{"compound": "HfGeSe", "space_group": "P4/nmm", "method": "r2SCAN", "ħω_p [eV]": 2.7, "rms Fermi velocity √⟨v_F²⟩ [×10⁶ m/s]": 0.72, "logarithmic moment ω_ln of the Eliashberg function [meV]": 19, "Allen–Dynes root-mean-square phonon frequency ω_2 [meV]": 21, "λ⟨ω²⟩ [meV²]": 49, "phonon energy ħω where cumulative λ(ω) reaches λ/2 [meV]": 20}
{"compound": "tetragonal ScPdPt2", "space_group": "P4/mmm", "method": "PBEsol+SOC", "ħω_p [eV]": 4.3, "rms Fermi velocity √⟨v_F²⟩ [×10⁶ m/s]": 0.36, "logarithmic moment ω_ln of the Eliashberg function [meV]": 14, "Allen–Dynes root-mean-square phonon frequency ω_2 [meV]": 16, "λ⟨ω²⟩ [meV²]": 77, "phonon energy ħω where cumulative λ(ω) reaches λ/2 [meV]": 14}
{"compound": "monoclinic Sc6Te2S", "space_group": "C2/m", "method": "PBEsol+SOC", "ħω_p [eV]": 2.3, "rms Fermi velocity √⟨v_F²⟩ [×10⁶ m/s]": 0.25, "density of states at the Fermi level for both spins [per eV per atom]": 0.66, "λ_ep": 0.29, "λ_tr": 0.33, "median phonon energy weighted by α_tr²F(ω)/ω [meV]": 19}
{"compound": "Nb2SnC MAX phase", "space_group": "P63/mmc", "method": "PBEsol+SOC", "ħω_p [eV]": 5.5, "rms Fermi velocity √⟨v_F²⟩ [×10⁶ m/s]": 0.65, "density of states at the Fermi level for both spins [per eV per atom]": 0.42, "λ_ep": 0.40, "λ_tr": 0.43, "median phonon energy weighted by α_tr²F(ω)/ω [meV]": 22}
{"compound": "orthorhombic HoVB4", "space_group": "Pbam", "method": "PBEsol", "ħω_p [eV]": 1.8, "rms Fermi velocity √⟨v_F²⟩ [×10⁶ m/s]": 0.27, "density of states at the Fermi level for both spins [per eV per atom]": 0.16, "λ_ep": 0.14, "λ_tr": 0.15, "median phonon energy weighted by α_tr²F(ω)/ω [meV]": 44}
{"compound": "tetragonal Y5RuCu4", "space_group": "P4/mmm", "method": "r2SCAN", "ħω_p [eV]": 4.3, "rms Fermi velocity √⟨v_F²⟩ [×10⁶ m/s]": 0.49, "density of states at the Fermi level for both spins [per eV per atom]": 0.61, "λ_ep": 0.41, "λ_tr": 0.45, "median phonon energy weighted by α_tr²F(ω)/ω [meV]": 10}
{"compound": "rhombohedral Sc2AsTe", "space_group": "R-3m", "method": "PBEsol+SOC", "ħω_p [eV]": 3.9, "rms Fermi velocity √⟨v_F²⟩ [×10⁶ m/s]": 0.53, "logarithmic moment ω_ln of the Eliashberg function [meV]": 19, "Allen–Dynes root-mean-square phonon frequency ω_2 [meV]": 22, "λ⟨ω²⟩ [meV²]": 120, "phonon energy ħω where cumulative λ(ω) reaches λ/2 [meV]": 23}
{"compound": "Ti2InC MAX phase", "method": "r2SCAN", "plasma frequency along the a axis [eV]": 4.2, "c-axis plasma frequency [eV]": 1.8}